Calculated properties

a-HfO$_2$ with a surface OH coverage of 6.7 per nm², reaction O-H* + Hf(OtBu)4 → O-Hf(OtBu)3* + tBuOH (Hf(OtBu)4 = tetrakis(tert-butoxo)hafnium) at a full inhibitor layer of butanethiol (bound by BuSH + OH* → C4H9S* + H2O; 3.3 per nm²), less one molecule per cell,, cell footprint 1.19 nm², gas pressure set to 10 Pa by transition-state theory on ωB97M-V//r2SCAN+rVV10 (remark: not checked against measurements; an unconfirmed saddle; crowded by its periodic images; one patch of a glass that a learned potential made; with estimated vibrations) -> Arrhenius activation energy for reaction from the adsorbed state (250 °C) 0.14 eV, log10(k/s⁻¹) from the adsorbed state at 250 °C 9.0
a-SiO$_2$ with a surface OH coverage of 4.1 per nm², reaction [C2H2N3]* + HfCl4 → Cl* + [C2H2N3]HfCl3 at a full inhibitor layer of 1,2,4-triazole (bound by triazole + OH* → C2H2N3* + H2O; 3.4 per nm²), cell footprint 1.45 nm², gas pressure set to 10 Pa by transition-state theory on HSE06-D3(BJ)//r2SCAN+rVV10 (remark: not checked against measurements; an unconfirmed saddle; one patch of a glass that a learned potential made; the slab has a lower form; with estimated vibrations) -> Arrhenius activation energy for reaction from the adsorbed state (250 °C) 1.84 eV, log10(k/s⁻¹) from the adsorbed state at 250 °C -4.6, log10 of the reverse rate constant in s⁻¹ at 250 °C 2.8, log10 of the reactive sticking coefficient at 250 °C -7.6
bare tungsten(110), reaction [C5H7O2]* + Mo(NtBu)2(NMe2)2 → NMe2* + [C5H7O2]Mo(NtBu)2(NMe2)* (Mo(NtBu)2(NMe2)2 = bis(tert-butylimido)bis(dimethylamido)molybdenum) at a full inhibitor layer of acetylacetone (enol) (bound by Hacac → C5H7O2* + ½ H2; 2.7 per nm²), cell footprint 1.48 nm², gas pressure set to 10 Pa by transition-state theory on r2SCAN+rVV10 (remark: not checked against measurements; a higher saddle may lie on the way; with estimated vibrations) -> Arrhenius activation energy for reaction from the adsorbed state (250 °C) 3.81 eV, log₁₀ of the Arrhenius prefactor for the surface reaction starting from the adsorbed state, in s⁻¹, at 250 °C 9.3, log10(k/s⁻¹) from the adsorbed state at 250 °C -27.4, log10 of the reverse rate constant in s⁻¹ at 250 °C 0.5, base-10 logarithm of the per-site forward rate in s⁻¹ at 250 °C, assuming no reverse reaction -35.5
amorphous Ta$_2$O$_5$ (4.7 OH per nm²) with Ru(tmm)(CO)$_3$ chemisorbed as O-Ru(CO)$_3$(tmm·H)* via H transfer from O-H* to the tmm ligand, reaction Ru(CO)3(tmm·H)* + H2 → RuH(CO)3(tmm·H)* + H* (with that H on an atom that held the fragment, and then RuC7H8O3 leaves to the gas), cell footprint 1.27 nm², gas pressure set to 10 Pa by transition-state theory on ωB97M-V//r2SCAN+rVV10 (remark: not checked against measurements; one patch of a glass that a learned potential made; the slab has a lower form) -> Arrhenius activation energy for reaction from the adsorbed state (250 °C) 1.12 eV, log10(k/s⁻¹) from the adsorbed state at 250 °C 0.5, log10 of the reverse rate constant in s⁻¹ at 250 °C -1.0, Arrhenius desorption energy E$_{des}$ of the gaseous product, T = 250 °C 1.04 eV, lg(k$_{des}$/s⁻¹) for gaseous product desorption, T = 250 °C 9.2, log10 of the reactive sticking coefficient at 250 °C -9.2
bare ruthenium(0001), reaction C2H3O2* + H2O → AcOH + OH* at a full inhibitor layer of acetic acid (bound by AcOH → C2H3O2* + ½ H2; 7.6 per nm²), cell footprint 1.57 nm², gas pressure set to 10 Pa by transition-state theory on optB88-vdW//r2SCAN+rVV10 (remark: r2SCAN+rVV10 missed its lab check on layers' densities and losses; includes a rearrangement of the surface) -> Arrhenius activation energy for reaction from the adsorbed state (250 °C) 1.11 eV, log10(k/s⁻¹) from the adsorbed state at 250 °C 3.0
TiN(100) (clean surface), reaction MoOCl4 → MoOCl3* + Cl* at a full inhibitor layer of aniline (bound by aniline → C6H6N* + ½ H2; 4.5 per nm²), less one molecule per cell,, cell footprint 1.78 nm², gas pressure set to 10 Pa by transition-state theory on rev-vdW-DF2//r2SCAN+rVV10 (remark: not checked against measurements; with estimated vibrations) -> Arrhenius activation energy for reaction from the adsorbed state (400 °C) 0.81 eV, log10(k/s⁻¹) from the adsorbed state at 400 °C 7.2, log10 of the reverse rate constant in s⁻¹ at 400 °C 11.5, base-10 logarithm of the per-site forward rate in s⁻¹ at 400 °C, assuming no reverse reaction 4.1
bare copper(111), reaction Hf(NMe2)4 → C8H23HfN4* + H* (by C-H scission; Hf(NMe2)4 = tetrakis(dimethylamido)hafnium) at a full inhibitor layer of trichloro(propyl)silane (bound by Si(nPr)Cl3 → SiC3H7Cl2* + Cl*; 2.0 per nm²), cell footprint 1.48 nm², gas pressure set to 10 Pa by transition-state theory on rev-vdW-DF2//r2SCAN+rVV10 (remark: not checked against measurements; an unconfirmed saddle; the inhibitors move aside, over an unknown barrier; with estimated vibrations) -> Arrhenius activation energy for reaction from the adsorbed state (250 °C) 0.38 eV, log10(k/s⁻¹) from the adsorbed state at 250 °C 6.2, log10 of the reverse rate constant in s⁻¹ at 250 °C 8.7, log10 of the reactive sticking coefficient at 250 °C -7.8
amorphous TiO2 with 4.1 OH per nm², carrying the product of O-H* + MoF6 → O-MoF5* + HF (with that O pulled off the surface in the product's settled form), reaction MoOF5* + H2 → MoHOF4* + HF, cell footprint 1.46 nm², gas pressure set to 10 Pa by transition-state theory on rev-vdW-DF2//r2SCAN+rVV10 (remark: not checked against measurements; one patch of a glass that a learned potential made; the adsorbed and transition states count from slightly different forms of the surface; the precursor's own reaction is doubtful; the reference surface relaxed to a lower form; the surface rearranged as it relaxed) -> Arrhenius activation energy for reaction from the adsorbed state (250 °C) 1.50 eV, log10(k/s⁻¹) from the adsorbed state at 250 °C -5.2